When the (110) face of L10 NiPt (9.6 Å thick layer) is calculated with GGA-PBE, the mean distance to the nearest neighbour is 2.601 Å, the distance between the film's outermost nuclei is 7.633 Å and the shortest distance between two atoms is 2.581 Å. We ran optB88-vdW on WHfSe4 (No. 8) (remark: without LO-TO splitting) and found that its highest zone-center phonon frequency is 246 cm-1. We ran GGA-PBE on the (110) face of TiCo2Be (No. 225) (3.9 Å thick layer) and found that its density of states within about 0.2 eV of the Fermi level is 0.809 states/eV per atom. Experimentally, SiO2 (amorphous) has an ionisation energy of 9.4 eV. We ran GGA-PBE on the (001) face of α-cristobalite SiO2 (No. 92) (7.1 Å thick layer) and found that its ionization energy is 8.1 eV. When Nb3Cd (No. 223) is calculated with MACE-MPA-0 (machine-learned potential), the longitudinal speed of sound in a polycrystal is 4.624 km/s, the transverse speed of sound in a polycrystal is 2.410 km/s and the elastic Debye temperature is 303.4 K. We ran r2SCAN+D4 on a 2D slab of ordered In0.5Ga0.5Se (No. 160) (thickness of 3 layers) (remark: doubtful) and found that its ionization energy is 5.9 eV. When KLaNb2O6 (No. 123) is calculated with r²SCAN, the volume is 13 Å³/atom. When the (100) face of TiNbO4 (No. 119) (5.9 Å thick layer) is calculated with GGA-PBEsol, the mean distance to the nearest neighbour is 1.898 Å, the distance between the film's outermost nuclei is 4.527 Å and the shortest distance between two atoms is 1.791 Å. When Al replacing Be (4-fold site) in CaBe2Ge2 (No. 67) (1 out of 12) is calculated with SevenNet-0 (machine-learned potential), the substitution energy is 0.0 eV. When a neutral missing Te atom (site 2 of 3) in ordered MoSe0.5Te1.5 (No. 156) (24 atoms/cell) is calculated with DFT-LDA, the net spin moment of the cell is 0.094 μB and the largest spin moment on one atom is 0.028 μB. We ran r²SCAN on the (001) face of monteponite (CdO) (11.9 Å thick layer) and found that its ionization energy is 5.1 eV. When RhPt (No. 123) is calculated with GGA-PBEsol, the lattice constant a is 2.728 Å, the lattice constant c is 3.852 Å, the density is 17.26 g/cm³, the mean distance to the nearest neighbour is 2.726 Å and the shortest distance between two atoms is 2.726 Å. In experiments on undoped BN (h-BN, P63/mmc), the band gap is 5.9 eV (approximate). When O substituting for N in BN (I-4m2) (under -2% of biaxial strain in the (001) plane, 1 in 16) is calculated with DFT-LDA, the calculated widest gap near the Fermi level is 3.647 eV and the calculated gap between filled and empty levels is 0.000 eV. As measured, undoped KI (Fm-3m) has a band gap of 6.17 eV. When Te replacing I in KI (No. 71) (biaxial ε∥ = -2.25% on (110), 6.25% Te) is calculated with HSE06@PBE, the calculated widest gap near the Fermi level is 2.854 eV, the calculated gap between filled and empty levels is 1.196 eV, the net spin moment of the cell is 1 μB and the largest spin moment on one atom is 0.335 μB. We ran GGA-PBE on the (010) surface of HfZrO4 (P21/m) (7.2 Å film) and found that its electron affinity is 2.3 eV. We ran optB88-vdW on a 2D slab of GaAsP2Se6 (No. 146) (thickness of 4 layers) and found that its calculated smallest direct gap is 0.873 eV.